{"formula": "Be4ZnCd3S2Te6", "sg": "Fmm2", "xc": "PBE0", "remark": "doubtful: it includes the strain energy of another functional's geometry", "ΔH_mix relative to Be2Cd2STe3 (Pmm2) and Be2Zn2STe3 (Pmm2) [meV atom⁻¹]": 2.042}
{"formula": "Be2ZnCdSTe3", "sg": "C2", "xc": "hybrid DFT (HSE06)", "ΔH_mix relative to Be2Cd2STe3 (Pmm2) and Be2Zn2STe3 (Pmm2) [meV atom⁻¹]": 5.299}